Calculated properties

Formula	Symmetry	Theory	Result
tetragonal La1 Mn4 Sn6	I-42m, #121	r2SCAN meta-GGA	average atomic basin volume of lanthanum from Bader analysis 24.4 Å^3; average atomic basin volume of manganese from Bader analysis 14.2 Å^3; average atomic basin volume of tin from Bader analysis 27.5 Å^3
rhombohedral Au15 Ba2 In2	R-3m, #166	r2SCAN meta-GGA	average atomic basin volume of barium from Bader analysis 24.3 Å^3; average atomic basin volume of gold from Bader analysis 20.7 Å^3; average atomic basin volume of indium from Bader analysis 19.5 Å^3
tetragonal Hf1 Rh1 Ru1 Sc1	P4mm, #99	r2SCAN meta-GGA	average atomic basin volume of scandium from Bader analysis 10.1 Å^3; average atomic basin volume of hafnium from Bader analysis 12.8 Å^3; average atomic basin volume of ruthenium from Bader analysis 22.0 Å^3; average atomic basin volume of rhodium from Bader analysis 22.1 Å^3
tetragonal Au2 Mg1 Y1	P4/mmm, #123	r2SCAN meta-GGA	average atomic basin volume of yttrium from Bader analysis 14.9 Å^3; average atomic basin volume of magnesium from Bader analysis 6.2 Å^3; average atomic basin volume of gold from Bader analysis 30.2 Å^3
tetragonal Fe1 In2 La6 Ni1	I4mm, #107	r2SCAN meta-GGA	average atomic basin volume of lanthanum from Bader analysis 27.1 Å^3; average atomic basin volume of iron from Bader analysis 18.7 Å^3; average atomic basin volume of nickel from Bader analysis 20.8 Å^3; average atomic basin volume of indium from Bader analysis 49.7 Å^3
tetragonal Ni9 Sn1 Zr2	P4/mmm, #123	r2SCAN meta-GGA	average atomic basin volume of zirconium from Bader analysis 12.0 Å^3; average atomic basin volume of nickel from Bader analysis 12.6 Å^3; average atomic basin volume of tin from Bader analysis 14.9 Å^3
rhombohedral Ba3 Mg1 O6 Pt1	R-3c, #167	r2SCAN meta-GGA	average atomic basin volume of barium from Bader analysis 22.6 Å^3; average atomic basin volume of magnesium from Bader analysis 5.2 Å^3; average atomic basin volume of platinum from Bader analysis 12.3 Å^3; average atomic basin volume of oxygen from Bader analysis 14.0 Å^3
hexagonal Al3 Cu10	P6₃/m, #176	r2SCAN meta-GGA	average atomic basin volume of copper from Bader analysis 13.5 Å^3; average atomic basin volume of aluminum from Bader analysis 7.1 Å^3
orthorhombic RbB₅O₆(OH)₄·2H₂O	Aea2, #41	r2SCAN+rVV10	average atomic basin volume of rubidium from Bader analysis 26.5 Å^3; average atomic basin volume of hydrogen from Bader analysis 1.8 Å^3; average atomic basin volume of boron from Bader analysis 1.5 Å^3; average atomic basin volume of oxygen from Bader analysis 18.2 Å^3
Nb2PtAu	I4/mmm	r2SCAN meta-GGA	average atomic basin volume of niobium from Bader analysis 13.9 Å^3; average atomic basin volume of platinum from Bader analysis 19.8 Å^3; average atomic basin volume of gold from Bader analysis 19.2 Å^3
beta-V₂H	C2/m, #12	r2SCAN meta-GGA	average atomic basin volume of vanadium from Bader analysis 12.0 Å^3; average atomic basin volume of hydrogen from Bader analysis 4.5 Å^3
orthorhombic B4 Ir1 Y1	Cmmm, #65	r2SCAN meta-GGA	average atomic basin volume of yttrium from Bader analysis 12.4 Å^3; average atomic basin volume of iridium from Bader analysis 16.1 Å^3; average atomic basin volume of boron from Bader analysis 8.3 Å^3
orthorhombic Br2 F1 Fr3	Cmcm, #63	r2SCAN+rVV10	average atomic basin volume of francium from Bader analysis 43.6 Å^3; average atomic basin volume of bromine from Bader analysis 45.4 Å^3; average atomic basin volume of fluorine from Bader analysis 19.5 Å^3
orthorhombic Au1 Ca4 Sn3	Pmm2, #25	r2SCAN meta-GGA	average atomic basin volume of calcium from Bader analysis 16.0 Å^3; average atomic basin volume of gold from Bader analysis 41.3 Å^3; average atomic basin volume of tin from Bader analysis 43.2 Å^3
Y5Pt2O12	C2/m	r2SCAN meta-GGA	average atomic basin volume of yttrium from Bader analysis 12.6 Å^3; average atomic basin volume of platinum from Bader analysis 11.8 Å^3; average atomic basin volume of oxygen from Bader analysis 13.8 Å^3
Ba2PtGa7	P-4m2	r2SCAN meta-GGA	average atomic basin volume of barium from Bader analysis 25.6 Å^3; average atomic basin volume of platinum from Bader analysis 26.1 Å^3; average atomic basin volume of gallium from Bader analysis 20.4 Å^3
trigonal O6 Os1 Rb1 Te1	P312, #149	r2SCAN meta-GGA	average atomic basin volume of rubidium from Bader analysis 27.1 Å^3; average atomic basin volume of osmium from Bader analysis 11.1 Å^3; average atomic basin volume of tellurium from Bader analysis 9.1 Å^3; average atomic basin volume of oxygen from Bader analysis 15.6 Å^3
monoclinic I4 La1 Sr1	C2/c, #15	r2SCAN+rVV10	average atomic basin volume of strontium from Bader analysis 20.7 Å^3; average atomic basin volume of lanthanum from Bader analysis 24.5 Å^3; average atomic basin volume of iodine from Bader analysis 46.5 Å^3
cubic Cu3 Ni1	Fm-3m, #225	r2SCAN meta-GGA	average atomic basin volume of nickel from Bader analysis 11.4 Å^3; average atomic basin volume of copper from Bader analysis 11.1 Å^3
orthorhombic Ga2 Sn3 Y3	Cmcm, #63	r2SCAN meta-GGA	average atomic basin volume of yttrium from Bader analysis 17.3 Å^3; average atomic basin volume of gallium from Bader analysis 24.6 Å^3; average atomic basin volume of tin from Bader analysis 30.4 Å^3
Hf4CoPt	I422	r2SCAN meta-GGA	average atomic basin volume of hafnium from Bader analysis 17.6 Å^3; average atomic basin volume of cobalt from Bader analysis 18.6 Å^3; average atomic basin volume of platinum from Bader analysis 24.9 Å^3
orthorhombic Ag1 Ba2 Te1	Cmcm, #63	r2SCAN+rVV10	average atomic basin volume of barium from Bader analysis 32.2 Å^3; average atomic basin volume of silver from Bader analysis 41.5 Å^3; average atomic basin volume of tellurium from Bader analysis 54.8 Å^3
hexagonal Pt2 Sc3 Sn3	P-62m, #189	r2SCAN meta-GGA	average atomic basin volume of scandium from Bader analysis 11.0 Å^3; average atomic basin volume of platinum from Bader analysis 25.8 Å^3; average atomic basin volume of tin from Bader analysis 26.1 Å^3
cubic Au3 Ho3 Sb4	I-43d, #220	r2SCAN meta-GGA	average atomic basin volume of holmium from Bader analysis 16.9 Å^3; average atomic basin volume of gold from Bader analysis 24.8 Å^3; average atomic basin volume of antimony from Bader analysis 28.5 Å^3